Calculations on a neutral Nb vacancy (site 2 of 5) in TaNb14Rh (space group P4/mmm) (32-atom cell, from the pure elements) with PBEsol yield an E_form of 2.4 eV.